First-principles data

With r2SCAN, we obtain for a Ga_Au center (site 2 of 4) in Au₄AgCu₂Sn₅ (space group P3m1, #156) (1 of 12 replaced) a DOS within ~0.4 eV of EF of 0.366 states/eV per atom. Calculations on a neutral V_Pd center (4-fold site) in La₂Pd₃TiGe₄ (space group P4̄m2, #115) (30-atom supercell, referenced to the pure elements) with r2SCAN yield a ΔEf of 2.68 eV. With r2SCAN, we obtain for a Mg_Zn center in CdHgZn₂Te₄ (space group Pmm2, #25) (1 of 8 replaced) a substitutional energy of -0.99 eV. With r2SCAN+SOC, we obtain for the LaPd₂SbP (100) surface (space group P4/nmm, #129) (8.9 Å thick film) a DOS within ~0.2 eV of EF of 0.489 states/eV per atom. With OFR2, we obtain for a neutral V_Ga center (next to 10 Ga and 2 Mg) in MgGa₅ (space group R32, #155) (gallium-rich, 24 atoms/cell) (remark: doubtful: it includes the strain energy of another functional's geometry) a ΔEf of 0.16 eV. Calculations on ordered InTe₀.₂₅S₀.₇₅ (space group Fmm2, #42) with r2SCAN-L yield a volume per atom of 28.2 Å³/atom. Calculations on SrAuSbTe₃ (space group P2₁/m, #11) with rSCAN (remark: doubtful: it includes the strain energy of another functional's geometry) yield a ΔEf of -0.66 eV atom⁻¹. Calculations on a (100) slab of EuTiO₃Cl (thickness: approx. 9 Å) with r2SCAN yield an ionization energy of 6.02 eV. With PBEsol+SOC, we obtain for the NdNi₂Sb₂ (100) surface (space group P4/nmm, #129) (4.4 Å thick film) a magnetization M of 0.64 μB per atom. Calculations on a neutral Ir_Zn center in Ir₂ZnGa (space group P4/mmm, #123) (32 atoms per supercell) with r2SCAN yield a DOS within ~0.4 eV of EF of 0.328 states/eV per atom. Calculations on wurtzite-stannite Ag₂HgSnS₄ with r2SCAN yield a volume per atom of 24.7 Å³/atom. With LDA, we obtain for the TiCrIrZn (110) surface (space group F4̄3m, #216) (6.4 Å thick film) a workfunction of 4.82 eV. With SevenNet-0 (machine-learned potential), we obtain for the Cu₃Si (0001) surface (space group P6₃/mmc, #194) (4.1 Å thick film) a surface energy γ of 0.93 J m-2. Calculations on a neutral Sb-on-P antisite (site 3 of 3) in Ga8P3As2Sb3 (space group P3m1) (48-atom cell, from the pure elements) with r2SCAN yield a ΔEf of 0.47 eV. Calculations on MgTiNi4 (space group F-43m) with BEEF-vdW yield a DOS within ~0.4 eV of EF of 0.901 states/eV per atom. Calculations on Y2Cu2Ga (space group C2/c) with r2SCAN+rVV10 yield a volume per atom of 19.3 Å³/atom. With r2SCAN, we obtain for Sc4CuTe (space group P21/m) a DOS within ~0.4 eV of EF of 0.954 states/eV per atom. With PBEsol, we obtain for Ta₃Nb₃W₄Mo₂ (space group I4/mmm, #139) a volume per atom of 16.4 Å³/atom. Calculations on the Ti₄InBiN₂ (112̄0) surface (space group P6̄m2, #187) (8.0 Å thick film) with N12 (remark: doubtful: it includes the strain energy of another functional's geometry) yield a surface energy γ of 1.53 J m-2. Calculations on a neutral S_Te center (site 2 of 3) in ordered SnS₁.₂₅Te₀.₇₅ (space group Pm, #6) (24 atoms per supercell) with r2SCAN yield a DOS within ~0.4 eV of EF of 0.117 states/eV per atom. Calculations on a neutral Hᵢ center in MgY₃Sc₃Se₈ (space group R3̄m, #166) (30 atoms per supercell) with r2SCAN yield a DOS within ~0.4 eV of EF of 0.304 states/eV per atom. With HSE12, we obtain for a Cd_Zn center in La₁₃Zn₂ (space group P1̄, #2) (1 of 4 replaced) a DOS within ~0.4 eV of EF of 0.970 states/eV per atom. Calculations on a (100) film of Pb2SnS3 (about 8 Å thick ({110} on the underlying cubic axes), with Zn for the outermost Pb) with rVV10 yield an ionization energy of 5.10 eV. Calculations on CoCuSn₂ (space group P3̄m1, #164) with PBEsol yield a ΔEf of -0.08 eV atom⁻¹.